5-atom Ta cluster on the bare, p(2×2)-reconstructed Si(100) surface with buckled dimers, lowest form found, unreacted with the surface / r2SCAN+rVV10 (remark: this method missed its lab check; an atom lies within the surface; a larger cell may hold a lower, longer shape; rests on an intact structure that is metastable against reacting with the surface) / energy per atom relative to the bulk metal: 1.14 eV / binding energy per atom against free atoms (positive if bound): 7.17 eV / energy to split into adsorbed clusters of 3 and 2 atoms: 1.60 eV